DFT results

compound & case & theory & remark & transition-state interatomic distance of the Pt–C bond broken in the reaction [Å] & lower bound on the imaginary vibrational wavenumber of the transition state [1/cm] \\
\hline
bare Cu(111) facet & reaction Pt(MeCp)Me3 → Pt(MeCp)Me2* + Me* (dissociative adsorption), 0.88 nm² supercell & r2SCAN+rVV10 & crowded by its periodic images & 2.43 & 147 \\